First-principles data

FeSe2F2 [Cmmm, No. 65]; r2SCAN+rVV10; electric field gradient V_zz at Fe 1.68 ×10²¹ V/m²; asymmetry parameter of the electric field gradient at Fe 0.07